Calculated properties

Within one-shot HSE06 on r2SCAN+rVV10 orbitals and geometries, a free-standing Hf₀.₅Zr₀.₅O₂ slab (parent phase: monoclinic P21/c, orientation: (100), cation layers: 6) (1×2 slab model, Hf and Zr on alternating atomic planes, nothing adsorbed) (remark: not checked against measurements; the k-mesh can miss a band edge) is found to have an electron affinity from the bulk CBM, averaged over both surfaces of 3.12 eV.

Within one-shot HSE06 on r2SCAN+rVV10 orbitals and geometries, a slab model of the orthorhombic Pca21 HfO₂ (101) surface (free-standing, 7 cation layers) (c as the polar axis, unpassivated) (remark: not checked against measurements; it may have no barrier to the lower form; only metastable; the k-mesh can miss a band edge) is found to have an Eea relative to the bulk conduction-band edge (positively polarised face) of 0.22 eV and an electron affinity of the P− face measured from the bulk EC of 2.52 eV.